DFT results

| crystal | symmetry | method | shear modulus [GPa] | Young modulus [GPa] |
|---|---|---|---|---|
| Hf2 Pt3 | I4/mmm | r²SCAN | 69.2 | 186 |
| TmCoIrB2 | Fdd2 | PBE | 41 | 114 |